DFT results

WTiSi2 (Pmn2_1, orthorhombic), (100) face, film thickness 6.0 Å by DFT-PBEsol -> mean density of states in a window of roughly ±0.2 eV centred on EF 0.686 states/eV per atom
TiCo2Sn (P4/mmm), (110) surface, 8.7 Å film by DFT (LDA) -> mean density of states in a window of roughly ±0.2 eV centred on EF 0.872 states/eV per atom
Fe5Co3 (I4/mmm), (100) surface, 4.0 Å film by HISS (remark: doubtful: the cells may be in different spin or electronic states, so their differences needn't come from the stated change) -> mean density of states in a window of roughly ±0.2 eV centred on EF 0.100 states/eV per atom, spin polarisation near the Fermi level 67.01 %
W2Ga2Al7 (C2/m, monoclinic), (010) face, film thickness 8.1 Å by DFT-r2SCAN -> mean density of states in a window of roughly ±0.2 eV centred on EF 0.515 states/eV per atom
ScAu2Zn2Ga (P-3m1) by DFT-HSE06 -> mean density of states in a window of roughly ±0.2 eV centred on EF 0.287 states/eV per atom
Au3Zn (P-6m2, hexagonal), (11-20) face, film thickness 8.7 Å by DFT-HSE06 (remark: doubtful) -> mean density of states in a window of roughly ±0.2 eV centred on EF 0.186 states/eV per atom
Ca3Ga4Si2, (110) slab, approximately 8 Å thick, indexed in the ordered unit cell, with Y on the outermost Ca sites by DFT-PBEsol -> mean density of states in a window of roughly ±0.2 eV centred on EF 0.369 states/eV per atom
ordered MnAs0.5Sb0.5 (P-6m2, hexagonal) by DFT-r2SCAN -> mean density of states in a window of roughly ±0.2 eV centred on EF 0.419 states/eV per atom, Fermi velocity averaged over the Fermi surface 5.622 10⁵ m/s, spin polarisation near the Fermi level 9.17 %, maximum site-projected spin moment 3.949 μ_B
YNi2CuGa4 (R-3m, rhombohedral), (11-20) face, film thickness 6.1 Å by r2SCAN+rVV10 -> mean density of states in a window of roughly ±0.2 eV centred on EF 0.409 states/eV per atom
Ti4AuGaC2 (P-6m2, hexagonal) by AM05 -> mean density of states in a window of roughly ±0.2 eV centred on EF 0.640 states/eV per atom
InSn2Sb (I-42d, tetragonal), (110) face, film thickness 9.3 Å by DFT-r2SCAN -> mean density of states in a window of roughly ±0.2 eV centred on EF 0.171 states/eV per atom
YSc2Al6 (P6/mmm, hexagonal), (10-10) face, film thickness 13.4 Å by DFT-HSE06 -> mean density of states in a window of roughly ±0.2 eV centred on EF 0.430 states/eV per atom
YNiIn2 (Cmcm, orthorhombic) by DFT-r2SCAN -> mean density of states in a window of roughly ±0.2 eV centred on EF 0.438 states/eV per atom
CoNi2, (001) slab, approx. thickness: 12 Å, orientation: {111} (parent cubic basis), substitution: Pt for outermost Ni by DFT-r2SCAN -> mean density of states in a window of roughly ±0.2 eV centred on EF 0.886 states/eV per atom, spin polarisation near the Fermi level -65.59 %, maximum site-projected spin moment 2.070 μ_B
SrPtGa3 (Cmcm, orthorhombic) by DFT-PBEsol -> mean density of states in a window of roughly ±0.2 eV centred on EF 0.306 states/eV per atom, shear modulus (VRH average) 39.17 GPa, Hill Young's modulus EH 101.1 GPa, Poisson's ratio (Voigt–Reuss–Hill average) 0.290, isotropic aggregate VP 4.002 km/s, isotropic aggregate VS 2.175 km/s
Zr6Ga2Al (P-62m, hexagonal), (10-10) face, film thickness 19.5 Å by DFT-PBEsol -> mean density of states in a window of roughly ±0.2 eV centred on EF 1.351 states/eV per atom
FeCo2Ni (R3m), (11-20) surface, 7.4 Å film by BLYP -> mean density of states in a window of roughly ±0.2 eV centred on EF 1.062 states/eV per atom, spin polarisation near the Fermi level -70.16 %, maximum site-projected spin moment 2.974 μ_B
ZrRuRhGa (F-43m, cubic) by r2SCAN+SOC -> mean density of states in a window of roughly ±0.2 eV centred on EF 0.087 states/eV per atom
V4MoIr5 (P4/mmm, tetragonal) by DFT (LDA) -> mean density of states in a window of roughly ±0.2 eV centred on EF 0.983 states/eV per atom
BeCu (Pm-3m, cubic), (110) face, film thickness 9.4 Å by DFT-r2SCAN -> mean density of states in a window of roughly ±0.2 eV centred on EF 0.252 states/eV per atom
VPt8 (I4/mmm, tetragonal), (110) face, film thickness 17.6 Å by DFT-PBEsol -> mean density of states in a window of roughly ±0.2 eV centred on EF 1.059 states/eV per atom
fluorite-type platinum dialuminide (Fm-3m, cubic), (311) face, film thickness 14.2 Å by BEEF-vdW -> mean density of states in a window of roughly ±0.2 eV centred on EF 0.435 states/eV per atom
WRuCu2Al6 (Amm2, orthorhombic), (010) face, film thickness 6.4 Å by HISS+SOC (remark: doubtful) -> mean density of states in a window of roughly ±0.2 eV centred on EF 0.366 states/eV per atom
BaRh2Zn2 (I4/mmm, tetragonal) by DFT-r2SCAN -> mean density of states in a window of roughly ±0.2 eV centred on EF 0.372 states/eV per atom
Ir2Co2NiAl5 (P2/m), (110) surface, 10.6 Å film by DFT-PBEsol -> mean density of states in a window of roughly ±0.2 eV centred on EF 0.559 states/eV per atom
BaIn (Cmcm, orthorhombic), (010) face, film thickness 18.7 Å by DFT-PBEsol (remark: doubtful) -> mean density of states in a window of roughly ±0.2 eV centred on EF 0.491 states/eV per atom
SbVS4 (C2/m) by r2SCAN+D3(BJ) -> mean density of states in a window of roughly ±0.2 eV centred on EF 0.307 states/eV per atom, spin polarisation near the Fermi level 76.25 %, maximum site-projected spin moment 1.591 μ_B
TiNi3Al4 (I4/mmm, tetragonal), (100) face, film thickness 9.7 Å by HSEsol -> mean density of states in a window of roughly ±0.2 eV centred on EF 0.337 states/eV per atom, spin polarisation near the Fermi level -10.90 %, maximum site-projected spin moment 1.508 μ_B
TaNiGa (I4mm, tetragonal) by r2SCAN-L -> mean density of states in a window of roughly ±0.2 eV centred on EF 0.515 states/eV per atom, Fermi velocity averaged over the Fermi surface 4.719 10⁵ m/s
Co2WSi2 (I4/mmm, tetragonal), (100) face, film thickness 7.0 Å by r2SCAN-L -> mean density of states in a window of roughly ±0.2 eV centred on EF 0.807 states/eV per atom
SrNiGe3 (I4mm, tetragonal), (100) face, film thickness 8.7 Å by DFT-HSE06 (remark: doubtful) -> mean density of states in a window of roughly ±0.2 eV centred on EF 0.316 states/eV per atom
SrRuSb2 (P4/nmm, tetragonal), (100) face, film thickness 6.5 Å by DFT-r2SCAN (remark: doubtful) -> mean density of states in a window of roughly ±0.2 eV centred on EF 0.581 states/eV per atom